Simulation summary

When SbOCl2Br [C2/m] is calculated with vdW-DF-C09 (remark: doubtful), the hole mass (harmonic mean over directions) is 1.628 m_e. When K2SnH6 [Fm-3m] is calculated with mBEEF, the hole mass (harmonic mean over directions) is 1.072 m_e.